- α-cristobalite SiO2(101) slab bearing 4.9 single silanols (≡Si-OH) per square nanometer of surface, band of the torsion of OH bonded to Si (mixed with the bend of MoH bonded to two N and O; the 2nd highest in wavenumber of 3 such; one mode per cell) at the reacting site after the step O-Mo(NMe2)3* → O-MoH(NMe2)2* + MeN=CH2 (earlier: Mo(NMe2)4 binds at O-H and loses NMe2 as HNMe2), cell covering 1.6 square nanometres: r²SCAN+rVV10 (remark: the product may have lower forms) relative contribution of the named vibration to the band 45 %